Computed values

With DD-PBE0 on HSE06 geometries, we obtain for the Mg_{Al}–Ga_{Al} pair in 2H-aluminum nitride (charge 0, spin 1/2, about Cs symmetry, nucleus: N with 4 Al at 1.89 to 1.90 Å, 2.9 Å from the atom with the most spin, mean of 2 alike) an isotropic ¹⁴N hfcc of 2.63 MHz, a nitrogen-14 anisotropic hyperfine parameter (A∥ − a)/2 of 3.06 MHz, a ¹⁴N nuclear quadrupole coupling constant of 0.34 MHz and a net unpaired spin inside the atomic Voronoi polyhedron of 0.054 electrons.

With PBEsol on HSE06 geometries, we obtain for the O_{N}–N_{B} pair in h-boron nitride (at the measured lattice, charge 0, spin 1/2, about Cs symmetry, nucleus: N with 1 N at 1.39 Å and 2 B at 1.44 to 1.48 Å, 1.39 Å from the atom with the most spin, mean of 2 alike) an isotropic ¹⁴N hfcc of -3.06 MHz, a nitrogen-14 anisotropic hyperfine parameter (A∥ − a)/2 of 3.48 MHz, a ¹⁴N nuclear quadrupole coupling constant of 3.36 MHz and a net unpaired spin inside the atomic Voronoi polyhedron of 0.067 electrons.

Calculations on the O_{N}–N_{O} pair in sinoite (disilicon dinitride oxide) (charge +1, spin 1/2, about C1 symmetry, nucleus: N with 3 Si at 1.71 to 1.73 Å, 2.76 Å from the atom with the most spin) with HSE yield an isotropic ¹⁴N hfcc of 1.51 MHz, a nitrogen-14 anisotropic hyperfine parameter (A∥ − a)/2 of 1.99 MHz, a ¹⁴N nuclear quadrupole coupling constant of -2.00 MHz, an asymmetry parameter η of 0.04, a net unpaired spin inside the atomic Voronoi polyhedron of 0.032 electrons and a s-orbital spin population in the atom's PAW sphere of 0.001 electrons.

Calculations on the Li_{Ga}–Ge_{Ga} pair in wurtzite gallium nitride (space group No. 186) (charge +1, spin 1, about C1 symmetry, nucleus: N with 3 Ga at 1.94 to 1.95 Å and 1 Li at 2.33 Å, with the most spin) with r2SCAN on HSE06 geometries (remark: in a test radical the isotropic part was over 25% off the all-electron value) yield an isotropic ¹⁴N hfcc of 22.9 MHz and a nitrogen-14 anisotropic hyperfine parameter (A∥ − a)/2 of 15.6 MHz.

With PBEsol on HSE06 geometries, we obtain for B on Si's site next to Ti on Si's site in beta-Si3N4 (space group P63/m) (charge 0, spin 1/2, about Cs symmetry, nucleus: N with 1 B at 1.57 Å and 2 Si at 1.73 Å, 2.55 Å from the atom with the most spin, mean of 2 alike) an isotropic ¹⁴N hfcc of 2.76 MHz, a nitrogen-14 anisotropic hyperfine parameter (A∥ − a)/2 of 2.70 MHz, a ¹⁴N nuclear quadrupole coupling constant of -2.16 MHz and a net unpaired spin inside the atomic Voronoi polyhedron of 0.050 electrons.